Within DFT (PBEsol), MgCd2Zn2Te5 in R3m is found to have a formation energy of -0.46 eV per atom.
BaMo2O4 in Imma was studied in r2SCAN meta-GGA, where its formation energy equals -2.04 eV per atom.
Within r2SCAN meta-GGA, CaLaPtCu in P3m1 is found to have a formation energy of -0.63 eV per atom.
Within TPSS, ZrVCo in Imma (remark: doubtful: it includes the strain energy of another functional's geometry) is found to have a formation energy of -0.24 eV per atom.
Within HSE06 hybrid DFT, MgZnNa2F6 in Fm-3m is found to have a formation energy of -2.96 eV per atom.
Hf3PtZn2 in P-3m1 was studied in SOGGA11, where its formation energy equals -0.43 eV per atom.
Within r2SCAN meta-GGA, InGa3AsSb3 in P3m1 is found to have a formation energy of -0.22 eV per atom.
Within DFT (PBEsol), Ag3Au3H4F2 in Cm is found to have a formation energy of -0.18 eV per atom.